First-principles data

| formula | symmetry | system | method | remark | surface energy σ [J/m²] |
|---|---|---|---|---|---|
| WAlO4 | Cmmm | (100) surface, 12.7 Å film | WC | doubtful: it includes the strain energy of another functional's geometry | 2.35 |